Calculated properties

r2SCAN gives ordered Na0.5Li0.5VO3 [C2/c] a ΔHf of -2.5 eV atom⁻¹. r2SCAN predicts that In5RhMg [P4/mmm] has an average volume per atom of 23 Å³ per atom. r2SCAN+U gives CaMn2Cm2Ti2O12 [P1] a mean Ca Bader volume of 10.9 Å³, a mean Mn Bader volume of 6.5 Å³, a ⟨V_Bader⟩(Cm) of 15.9 Å³, a mean Ti Bader volume of 6.7 Å³ and a mean O Bader volume of 12.2 Å³. r2SCAN predicts that CuLuKS3 [Cmcm] has a ΔHf of -1.5 eV atom⁻¹. r2SCAN predicts that IrAlLaO6 [P-31c] has a band gap pressure coefficient of -3.4 meV/GPa, a calculated band gap volume deformation potential of 0.51 eV, a calculated V(∂Eg^dir/∂V) of 0.30 eV, a d(log moment)/d(log volume) of 0.07 and a bulk modulus under hydrostatic loading of 149 GPa. r2SCAN+rVV10 gives RhY6Sb2 [P-62m] an intraband plasma frequency of 1.98 eV, a root-mean-square Fermi velocity of 2.93 ×10⁵ m/s, a ρ·λ of 40.2 ×10⁻¹⁶ Ω m², a min. plasma freq. of 1.42 eV, a highest plasma frequency ωp in any direction of 2.79 eV and a resistivity scaling figure of merit ρλ for the best axis of 22.8 ×10⁻¹⁶ Ω m². r2SCAN+rVV10 gives SnGe2F8 [C2/m] (remark: elastically unstable) a C11 of 48.7 GPa, a C12 of 2.6 GPa, a C13 of 15.2 GPa, a C22 of 121 GPa, a C23 of 14.3 GPa and a C33 of 32.3 GPa. r2SCAN+U gives UNa2Rb3F9 [P-3m1] a separation of the two highest valence bands in the VBM spin channel of 0.23 eV and a separation of the valence-band edges of the two spin channels of 1.80 eV. r2SCAN gives PbHClF2 [P2_1/m] an average volume per atom of 16 Å³ per atom. r2SCAN+rVV10 gives SmRbSe2 [R-3m] an electron DOS mass mde of 1.3 m_0, a CB effective density of states at 300 K of 3.8e+19 cm⁻³, a ΔE to next CB of 2.33 eV, an effective mass of a hole (m*h) of 0.72 m_0, a hole DOS effective mass of 1.4 m_0 and an effective valence band density of states (300 K) of 4.3e+19 cm⁻³. r2SCAN+U+rVV10 predicts that FeCaTlCl5 [C2/c] has an electron band mass of 37.00 m_0. r2SCAN gives ThVB4 [Cmmm] a C11 of 442 GPa, a C12 of 77.3 GPa, a C13 of 120 GPa, a C22 of 457 GPa, a C23 of 112 GPa and a C33 of 377 GPa.